{"compound": "diamond cubic Si", "space_group": "Fd-3m", "system": "Co on Si's site, charge -1, spin 1, about Cs symmetry, nucleus: Si with 1 Co at 2.31 Å and 3 Si at 2.34 to 2.35 Å, 2.31 Å from the atom with the most spin", "method": "DD-PBE0 on HSE06 geometries", "remark": "the isotropic part lacks core polarization", "²⁹Si Fermi contact term [MHz]": -19.8, "²⁹Si anisotropic hyperfine parameter b (with A∥ = a + 2b) [MHz]": -4.81}